Calculated properties

formula; symmetry; case; experiment; functional; a-axis length [Å]; unit-cell edge length c [Å]; ρ_calc [g/cm^3]; mean NN distance [Å]; shortest V nearest-neighbour distance [Å]; longest V–X distance (X = first-shell neighbor) [Å]
CV2; P-3m1; +1.2% uniaxial strain along [11-20]; unstrained CV2 (Mo2C type, P-3m1): a = 2.9, c = 4.587 Å, density = 5.75 g/cm³ (x-ray); r2SCAN meta-GGA; 2.867; 4.484; 5.886; 1.992; 1.992; 2.031